First-principles data

crystal; space group; system; functional; remark; result
MgZn7Se8; F-43m, #216; barium on the magnesium site (BaMg), atomically ordered alloy; DFT (r2SCAN); -; barium Bader net charge at a total defect charge of 0 1.40 e
Ti(CH3NCH2)(N(CH3)2) adsorbed on Al-terminated Al3Ti(110) precovered with 8.6 C per nm²; -; 1.4 nm² surface supercell; optB88-vdW//rev-vdW-DF2; "the same calculation in rev-vdW-DF2 missed its lab check on clean surfaces; the surface itself rearranges; the layer rearranges into a higher form than its reference, and a lower one may exist; the program warned about an electronic state; the layer has a lower arrangement that the search missed; may include a further rebuilding of the surface"; coverage-induced change in adsorption energy from the clean surface (positive if weaker) -1.20 eV
initially bare bixbyite Y2O3(111), after replacing 3.1 O per nm² by S; -; 1.94 nm² cell; r²SCAN+rVV10; from a provisional projection; "mean ICOHP of the intact Y–O back bonds before modification, for surface Y bonded to 1 S of the added atoms -3.69 eV; mean ICOHP of the intact Y–O back bonds after modification, for surface Y bonded to 1 added S -3.80 eV"
hydroxylated m-HfO2(-111) with 2.3 terminal and 2.3 bridging OH groups per nm²; -; "band of the Mo-Cl stretch of Cl bonded to Mo (mixed with the Hf-O stretch of O bonded to Hf and Mo; one mode per cell) at the reacting site before the step O-H* + O-MoO2Cl* → (O)2MoO2* + HCl (earlier: MoO2Cl2 binds at O-H and loses Cl as HCl), 1.3 nm² supercell"; rev-vdW-DF2; "such values missed their lab check in r2SCAN+rVV10; other bonds also changed, which the equation doesn't show"; harmonic frequency ω 396 1/cm
α-cristobalite SiO2(101) with 2.4 OSiMe3 and 2.4 OH per nm²; -; recoil ejection of OH from the surface, one run with OH recoiling as a unit at an initial 7.402 eV along the outward normal, bound to the surface by 1 O–Si bond, its O starting 4.38 Å below the uppermost atom, 1.63 nm² supercell at 0 K; r²SCAN molecular dynamics; -; "z(87.02 fs) − z(0) for OH 3.51 Å; z(109.52 fs) − z(0) for OH 4.03 Å; z(130.52 fs) − z(0) for OH 4.50 Å; z(153.02 fs) − z(0) for OH 5.01 Å; z(175.52 fs) − z(0) for OH 5.51 Å; z(198.02 fs) − z(0) for OH 6.01 Å"
the reaction Mo(CO)6* → Mo(CO)5* + CO* on Si-terminated tetragonal MoSi2(112) precovered with 6.1 Cl per nm²; -; 1.65 nm² cell; harmonic transition-state theory on RPBE//rev-vdW-DF2; "the surface itself rearranges; the search may have missed a lower arrangement of the layer; may include a further rebuilding of the surface; may be too fast, as any rise to the separated fragments isn't counted; the reactant is unbound in this method, so this means little"; "base-10 logarithm of the forward reaction rate constant in s⁻¹ at 200 °C -4.2; base-10 logarithm of the forward reaction rate constant in s⁻¹ at 300 °C -1.1; base-10 logarithm of the forward reaction rate constant in s⁻¹ at 400 °C 1.0"
complex formed between CoCl2 and SiCl3 prior to the gas-phase abstraction yielding CoCl and SiCl4; -; 2S+1 = 3; PW6B95-D3(BJ)//ωB97X-D3(BJ); not checked against measurements; relative enthalpy at 298 K (vs. separated reactants) -113.0 kJ mol⁻¹
In-Ga-Zn oxide (amorphous, 2:3:1 metal atomic ratio); -; "In atom (bonded to 5 O; 3.96 Å from the defect) at an O vacancy (charge 0; the missing O was bonded to 1 In and 2 Ga; nearest metals Ga at 1.6 Å, Ga at 1.6 Å, In at 2.3 Å, Ga at 3.5 Å and Ga at 3.8 Å)"; LAK on r²SCAN geometries; "such values missed their lab check, which had only other elements; a learned potential made the glass"; ¹¹⁵In quadrupolar coupling constant C_Q -303 MHz
gas-phase silylation Cu(dmap)2 + Si2H6 → Cu(SiH3)(dmap) + SiH3OCH(CH2N(CH3)2)(CH3); -; dmap: 1-dimethylamino-2-propoxide; PW6B95-D3(BJ)//ωB97X-D3(BJ); not checked against measurements; enthalpy change from reactants to products at 298 K 19.0 kJ mol⁻¹
NiAl; Pm-3m; randomly placed W atoms on Al sites, 2.8 per 100 lattice sites, or 6% of the Al sites; DFT-PBEsol; -; "atomic RMSD from ideal lattice sites 0.04 Å; ε₁,max over all cells, relative to the perfect crystal at equal volume, ±2 points 0.3 %"
polar Pca2₁ Hf0.5Zr0.5O2 with cation-site fractions of 3.12% Ba and 6.25% Ta; -; unstressed, disorder represented by a single Zr15Hf14Ta2BaO64 quasirandom cell; r²SCAN+rVV10; -; "effective coordination number of Ta 6.7; mean bond length around Ta 2.050 Å; effective coordination number of Hf 6.7; mean bond length around Hf 2.133 Å; effective coordination number of Zr 6.7; mean bond length around Zr 2.145 Å"
bare Ge(100), with buckled dimers (p(2×2)); -; "surface Ge atom (bonded to 3 Ge, and to I of the adsorbate; 0.7 Å below the adsorbate-free surface's top heavy atom; one of 4 alike) beside reacted SiI4 (split into I2Si (on Ge) and 2 × I (on Ge)), coverage 0.78 per nm²"; r²SCAN ΔSCF on r²SCAN+rVV10 geometries; "its lab check passed, but had no case like this; a 3p hole stands in for the 3d one; other products may be lower"; "E_B(Ge 3d5/2) (adsorbate-free surface E_vac = 0, calibrated to one experimental line) 34.04 eV; Ge 3d5/2 core-level shift with respect to the substrate line 0.24 eV; initial-state component of the Ge 3d5/2 binding energy shift with respect to the substrate line 0.24 eV; ΔBE_final(Ge 3d5/2) vs. substrate peak 0.00 eV"
aqueous conversion of [Mn(NO3)2(H2O)4] (pentagonal bipyramidal, sextet, ligand bound by 3 O) to [Mn(NO3)2(H2O)2] (octahedral, sextet, ligand bound by 4 O); -; "balanced by liquid water; ligand, in any protonation state: nitrate"; ωB97M-V/SMD//B3LYP-D4 with no outer waters; not checked against measurements; standard Gibbs free energy change at 25 °C 10.2 kJ mol⁻¹
HfO2:La (Pca2₁, 12.5% cation-site substitution, 3.12% of O sites vacant for charge balance); -; in-plane cell vectors of the polar phase's (001) plane scaled by -2% biaxial strain, own orientation of lowest energy, one special quasi-random Hf28La4O62 cell; HSE06 on r²SCAN+rVV10 geometries; not checked against measurements; theoretical energy gap (counting any defect levels) 5.5 eV
In-Ga-Zn oxide (amorphous, 3:2:1 metal atomic ratio); -; "O atom (bonded to 2 In and 1 Ga; 3.17 Å from the defect) at an O vacancy (charge +2; the missing O was bonded to 1 In and 2 Ga; nearest metals In at 2.2 Å, Ga at 2.4 Å, Ga at 3.2 Å, In at 3.7 Å and Ga at 3.8 Å)"; HSE06 on r²SCAN geometries; "such values missed their lab check; a learned potential made the glass"; ¹⁷O C_Q 5.08 MHz
amorphous Ti36Si24N40; -; melt-quenched; r²SCAN on PBEsol geometries; "not fully relaxed; a learned potential made the glass"; "approximate Ti contribution to the projected density of states at the Fermi level 87 %; approximate Si contribution to the projected density of states at the Fermi level 6 %; approximate N contribution to the projected density of states at the Fermi level 7 %"
amorphous In-Zn oxide (In:Zn = 1:3); -; "Zn atom (bonded to 4 O; 3.71 Å from the defect) at an O vacancy holding one H (charge +1; as H on metal; the missing O was bonded to 4 Zn; nearest metals Zn at 1.9 Å, Zn at 2.0 Å, Zn at 2.0 Å, Zn at 3.0 Å and Zn at 3.5 Å)"; HSE06 on r²SCAN geometries; "such values missed their lab check; a learned potential made the glass"; nuclear quadrupole coupling constant C_Q of ⁶⁷Zn 22.7 MHz
amorphous Ga-Zn oxide (Ga:Zn = 2:1); -; "O atom (bonded to 3 Ga; 3.32 Å from the defect) at an O vacancy holding one H (charge -1; as H on metal; the missing O was bonded to 3 Ga; nearest metals Ga at 1.5 Å, Ga at 2.0 Å, Zn at 2.7 Å, Ga at 2.8 Å and Zn at 3.4 Å)"; LAK on r²SCAN geometries; "such values missed their lab check; a learned potential made the glass; metals trap two of the electrons"; ¹⁷O C_Q 3.41 MHz
SF6 adsorbed on bare Cu2O(111); -; coverage 0.81 per nm², intact; ωB97M-V//r²SCAN+rVV10; "not checked against measurements; at best metastable, as a reacted form is lower in r2SCAN+rVV10"; adsorption energy (negative if bound) -0.30 eV
near-interface N_O in an a-Al2O3/a-InGaZn4O7 stack; -; 6.4 Å deep in a-InGaZn4O7, measured from interface 1; hybrid DFT (HSE06); "one site in one model; a metastable level; the glass itself may hold the carrier; a nearby site is lower; a lower state of another sort isn't counted; includes a wider rearrangement of the stack; this method missed its lab check"; E_t − E_v (+5/+4), a-InGaZn4O7 1.62 eV
non-crystalline InGaZnO4 with 6.9 surface OH per nm²; -; reaction O-H* + Hf(NMe2)4 → O-Hf(NMe2)3* + HNMe2 (first ligand exchange), surface cell area 1.16 nm²; r²SCAN+rVV10; "this method missed its lab check on barriers; a barrierless path may exist; a higher saddle may lie on the way; a lower path may exist; one patch of a glass that a learned potential made; the path ends above the lowest product, and the step's own rise may be far lower"; effective energy barrier including the desorption step (largest climb from any state to any later state) 1.00 eV
SiH3CH3 on Si-precovered (13.4 nm⁻²) Ni-terminated δ-Ni2Si(100), b<a<c; -; 1.05 nm² surface supercell; RPBE//rev-vdW-DF2; the same calculation in rev-vdW-DF2 missed its lab check on clean surfaces; adsorption energy E_ads (negative = bound) 0.19 eV
alpha-aluminium oxide; -; complex formed by chlorine on the oxygen site and germanium on the aluminum site (ClO–GeAl), charge state -2; DFT (r2SCAN); such values missed their lab check; "O 1s binding energy shift from the defect-free crystal in the initial-state approximation, for one atom 2.1 Å from the defect centre (lower value of 2 site types at this distance) -1.38 eV; O 1s BE shift vs. defect-free bulk in the initial-state approximation (single atom 2.1 Å from the defect centre, higher-valued of 2 environments at this distance) -1.16 eV; O 1s binding energy shift from the defect-free crystal in the initial-state approximation, for one atom 2.5 Å from the defect centre (lower value of 2 site types at this distance) -1.91 eV; O 1s BE shift vs. defect-free bulk in the initial-state approximation (single atom 2.5 Å from the defect centre, higher-valued of 2 environments at this distance) -1.73 eV; initial-state chemical shift of the oxygen 1s binding energy for one atom 2.7 Å from the centre of the defect, referenced to the perfect lattice -0.57 eV; initial-state chemical shift of the oxygen 1s binding energy for one atom 3.1 Å from the centre of the defect, referenced to the perfect lattice -1.50 eV"
Si(SiH3)F2-H + ClO⁻ reaction (aqueous Si-H oxidation, cluster model of Si); -; microsolvated by 3 additional H2O, c(etchant) = 1 mol/L, oxidation in multiple steps; LC-ωPBE-D3(BJ)/SMD//B3LYP-D4; "this method missed its lab check; only the oxidant's O transfer was searched, and its Cl transfer may be much faster"; "free energy of activation ΔG_act (25 °C, max. rise from reactants or any prior minimum) 74.6 kJ mol⁻¹; log10(k_Eyring/s⁻¹) per bond at 25 °C with 1 mol/L etchant -0.3"